Calculated properties

When the reaction Ru(tmm)(CO)3(g) + 3 O2(g) → Ru(s) + 2 CO2(g) + 5 CO(g) + 3 H2(g) (tmm: trimethylenemethane) is calculated with RPBE//rev-vdW-DF2 (remark: this method missed its lab check, putting depositions too far uphill), the electronic energy change of the reaction, ΔE is -7.34 eV, the ΔG at 200 °C with each gas at 1 bar is -11.96 eV, the ΔG at 300 °C with each gas at 1 bar is -12.78 eV and the ΔG at 400 °C with each gas at 1 bar is -13.59 eV.

When the reaction MoHCp(CO)3(g) + 3/4 chd(g) → Mo(s) + 3/4 C6H6(g) + CpH(g) + 3/8 CH2CHCCH(g) + 3/2 CO2(g) (chd: 1,3-cyclohexadiene) is calculated with rev-vdW-DF2 (remark: this method missed its lab check, putting depositions too far uphill), the electronic energy change of the reaction, ΔE is 0.04 eV, the ΔG at 200 °C with each gas at 1 bar is -1.10 eV, the ΔG at 300 °C with each gas at 1 bar is -1.34 eV and the ΔG at 400 °C with each gas at 1 bar is -1.57 eV.

When the reaction Rh(CH2CHCH2)3(g) + 3/2 H2(g) → Rh(s) + 3 CH3CHCH2(g) is calculated with RPBE//rev-vdW-DF2 (remark: this method missed its lab check, putting depositions too far uphill), the electronic energy change of the reaction, ΔE is -2.39 eV, the ΔG at 200 °C with each gas at 1 bar is -3.03 eV, the ΔG at 300 °C with each gas at 1 bar is -3.21 eV and the ΔG at 400 °C with each gas at 1 bar is -3.38 eV.

When the reaction 3/2 Ir(s) + O3(g) → 3/2 IrO2(s) is calculated with optB88-vdW//rev-vdW-DF2 (remark: not checked against measurements), the electronic energy change of the reaction, ΔE is -5.96 eV, the ΔG at 200 °C with each gas at 1 bar is -4.81 eV, the ΔG at 300 °C with each gas at 1 bar is -4.59 eV and the ΔG at 400 °C with each gas at 1 bar is -4.37 eV.

When Ir₂Al₉ deposition via 2 IrF₆(g) + 15 AlH(CH₃)₂(g) → Ir₂Al₉(s) + 6 Al(CH₃)F₂(g) + 9 CH₃(g) + 15 CH₄(g) is calculated with optB88-vdW//rev-vdW-DF2 (remark: this method missed its lab check, putting depositions too far uphill), the electronic energy change of the reaction, ΔE is -33.82 eV, the ΔG at 200 °C with each gas at 1 bar is -38.53 eV, the ΔG at 300 °C with each gas at 1 bar is -39.69 eV and the ΔG at 400 °C with each gas at 1 bar is -40.77 eV.

When the reaction NbH3Cp2(g) + 2 SiH4(g) → NbSi2(s) + 5 C2H2(g) + 11/2 H2(g) is calculated with optB88-vdW//rev-vdW-DF2 (remark: this method missed its lab check, putting depositions too far uphill), the electronic energy change of the reaction, ΔE is 9.76 eV, the ΔG at 200 °C with each gas at 1 bar is 4.00 eV, the ΔG at 300 °C with each gas at 1 bar is 2.93 eV and the ΔG at 400 °C with each gas at 1 bar is 1.84 eV.

We ran r2SCAN+rVV10//rev-vdW-DF2 on the reaction WOCl4(g) + 5 SiH4(g) → WSi2(s) + 2 SiCl2(g) + SiO(g) + 10 H2(g) (remark: this method missed its lab check, putting depositions too far uphill) and found that its electronic energy change of the reaction, ΔE is 1.78 eV, its ΔG at 200 °C with each gas at 1 bar is -2.62 eV, its ΔG at 300 °C with each gas at 1 bar is -3.44 eV and its ΔG at 400 °C with each gas at 1 bar is -4.29 eV.

When the reaction Al(N(CH3)2)3(g) + Ir(CH2CHCH2)(CO)3(g) → IrAl(s) + 3 CH3NCH2(g) + 3/2 C2H4(g) + 3 CO(g) + H2(g) is calculated with rev-vdW-DF2 (remark: this method missed its lab check, putting depositions too far uphill), the electronic energy change of the reaction, ΔE is 4.58 eV, the ΔG at 200 °C with each gas at 1 bar is -0.65 eV, the ΔG at 300 °C with each gas at 1 bar is -1.60 eV and the ΔG at 400 °C with each gas at 1 bar is -2.55 eV.